Simulation summary

Compound & Symmetry & System & Functional & Remark & Result \\
\hline
orthorhombic HfO2 & Pca21 & Zr–vacancy complex (Zr_Hf–Va_O), charge +1, spin 1/2, on the O site with 3 Hf at a mean 2.10 Å, about C1 symmetry, nucleus: O with 2 Hf at 2.05 to 2.15 Å and 1 Zr at 2.12 Å, 2.12 Å from the atom with the most spin & DD-PBE0 on HSE06 geometries & the electron may be partly the host's own & isotropic ¹⁷O hyperfine coupling a -8.88 MHz; axial ¹⁷O hyperfine coupling b (A∥ = a + 2b) -3.41 MHz; quadrupole coupling eQVzz/h of ¹⁷O 0.96 MHz; net spin on the atom (in its Voronoi cell) 0.047 electrons \\
α-Al2O3 & - & Si–Si complex (Si_Al–Si_Al), charge +1, spin 1/2, about C1 symmetry, nucleus: O with 1 Si at 1.73 Å and 3 Al at 1.89 to 2.07 Å, 1.73 Å from the atom with the most spin & r2SCAN on HSE06 geometries & this charge is never the stable one; in a test radical the isotropic part was over 25% off the all-electron value & isotropic ¹⁷O hyperfine coupling a -93.6 MHz; axial ¹⁷O hyperfine coupling b (A∥ = a + 2b) -7.85 MHz \\
monoclinic ZrO2 & P21/c & N on O's site next to Nb on Zr's site, charge +1, spin 1/2, on the O site with 3 Zr at a mean 2.09 Å, about C1 symmetry, nucleus: O with 3 Zr at 2.19 to 2.28 Å and 1 Nb at 2.23 Å, 2.85 Å from the atom with the most spin & PBEsol on HSE06 geometries & this charge is never the stable one & isotropic ¹⁷O hyperfine coupling a -6.55 MHz; axial ¹⁷O hyperfine coupling b (A∥ = a + 2b) -4.53 MHz; quadrupole coupling eQVzz/h of ¹⁷O -1.72 MHz; net spin on the atom (in its Voronoi cell) 0.029 electrons \\